At the DFT-LDA level, Al3AsIn3Sb5 (space group Pmm2) (remark: doubtful: it includes the strain energy of another functional's geometry) shows a ΔE_f of -0.16 eV/atom. According to DFT-LDA, MoSe6SnTi (space group P3m1) (remark: doubtful: it includes the strain energy of another functional's geometry) has a ΔE_f of -0.57 eV/atom.